Computed values

Compound; Symmetry; Method; Remark; Net magnetic moment [μB/atom]
LiBC3; Fmmm; DFT (r2SCAN); -; 0.0
Rb2NiFeO4; I-4; DFT-PBE; -; 0.2
CrBrCl₂; C2/m, #12; r2SCAN+rVV10; the magnetic order is undecided; 0.8
RbUO₃Cl; P2₁/m, #11; DFT (r2SCAN); -; 0.0
Rb2LaS2; R-3m; r2SCAN+rVV10; -; 0.0
PbCu2O2; C2/c; DFT-PBE; -; 0.0
Ni2FeTaO6; R3; r2SCAN+rVV10; -; 0.0
wurtzite AlAs; P6₃mc, #186; HSEsol; -; 0.0
Na₂MnReO₆; P1̄, #2; DFT (r2SCAN); -; 0.0
Rb₂WO₄; C2/m, #12; DFT (LDA); -; 0.0
CsBiP2S6; P-1; r2SCAN+rVV10; -; 0.0
Ta₅C₂PCl; P3̄m1, #164; r2SCAN+rVV10; -; 0.0
Rh₂Be; I4/mmm, #139; DFT (r2SCAN); -; 0.0
CaLuAlO₄; C2/m, #12; DFT (r2SCAN); -; 0.0
Ta₂W₃Si₄; P2₁/c, #14; DFT (r2SCAN); -; 0.0
BaCuTe₂; P2₁/c, #14; r2SCAN+rVV10; -; 0.0
Hf₄B₂O; R3̄m, #166; DFT (r2SCAN); -; 0.0
RbS; P63/mmc; r2SCAN+rVV10; -; 0.0
BaLuCuSe₃; Cmcm, #63; DFT (r2SCAN); -; 0.0
K2PdICl4; P21/c; HSEsol; -; 0.0
Ta₃GaC₂; P3̄m1, #164; DFT (r2SCAN); -; 0.0
CrO₂·H₂O; P1, #1; DFT (r2SCAN); -; 0.0
CsCl-type RuSi; -; HSEsol; -; 0.0
FeAsO₄; Cmmm, #65; r2SCAN+U; -; 0.0
Ta₂Os₃Ir₃; Cmmm, #65; DFT-PBE; -; 0.0
LaNi2Si2N; I4/mmm; DFT (r2SCAN); -; 0.0
YIn3Cl6; R-3; r2SCAN+rVV10; -; 0.0
Rb2ZrBr6; Fm-3m; DFT (r2SCAN); -; 0.0
CsMoF₄; C2, #5; DFT (r2SCAN); -; 0.0
Mg₄NiS₅; R3̄m, #166; r2SCAN+rVV10; -; 0.2
KCu₂F₆; I4₁/amd, #141; DFT (r2SCAN); -; 0.0
La3SbO3F3; R-3m; r2SCAN+D4; -; 0.0